Within CAM-B3LYP, Zn3InAlSeS5 (space group R3, #146) (remark: doubtful: it includes the strain energy of another functional's geometry) is found to have a mixing enthalpy with respect to R3 Zn3InAlSe6 and R3 Zn3InAlS6 of 0.483 meV/atom.